| formula | symmetry | case | functional | remark | result |
|---|---|---|---|---|---|
| aqueous C4H3O4⁻ | - | singlet, protonated at carboxyl O; ligand, in any protonation state: maleate | ωB97M-V/SMD//B3LYP-D4 with no outer waters | - | HOMO energy -9.449 eV; LUMO energy (may be a diffuse state) 0.704 eV; continuum solvation energy -312.0 kJ/mol; dipole moment (about the center of mass) 12.01 D |
| WSi<sub>2</sub> | I4/mmm | unsupported nanowire of diameter 0.48 nm with its axis along [110], made, periodic W<sub>2</sub>Si<sub>4</sub> cell of 6 atoms, current parallel to the wire, at 300 K | PBEsol on rescaled r²SCAN geometries | not checked against measurements; partly reconstructed from the ideal cut; run without spin, though it may be magnetic | ballistic conductance 1.71 G₀; ballistic conductance per cross-sectional area 0.748 ×10¹⁵ S/m²; ratio to the bulk's ballistic conductance per area 5.44; ratio to the bulk's conductivity (at the same constant relaxation time) 3.52 |